[BLYP] cubic Cs2RbLaF6 [Fm-3m]: electron effective mass = 0.50 m_e
[PBEsol] orthorhombic KCd2F5 [Immm]: electron effective mass = 0.46 m_e
[rVV10] triclinic C10H14MgN4O8 [P-1] (remark: doubtful): electron effective mass = 3.28 m_e
[r²SCAN] hexagonal NaAlO2 [P63/mmc]: electron effective mass = 0.41 m_e
[r²SCAN] wolframite-type FeNbO4 (remark: doubtful): electron effective mass = 3.69 m_e
[r²SCAN+D3(BJ)] monoclinic C6Cl2N2S4 [P21/c], +2.4% biaxial strain in (001), no Poisson relaxation: electron effective mass = 1.66 m_e
[r²SCAN] ZrTiO4 [P2/c], -1% biaxial strain in the (010) plane: electron effective mass = 2.14 m_e
[LAK] Pb3Ge5Se2Te6 [Cm], +0.5% uniaxial strain along [100]: electron effective mass = 0.42 m_e
[MGGAC] SnSiO3 [Cmcm] (remark: doubtful): electron effective mass = 0.33 m_e
[PBEsol] orthorhombic SiGeO4 [Cmmm]: electron effective mass = 0.34 m_e
[r²SCAN+rVV10] monoclinic Mg2Sn3ZnO6 [Pm]: electron effective mass = 0.50 m_e
[rVV10] monoclinic C4H5N2O3P [P21/c], at p = 3 GPa: electron effective mass = 2.20 m_e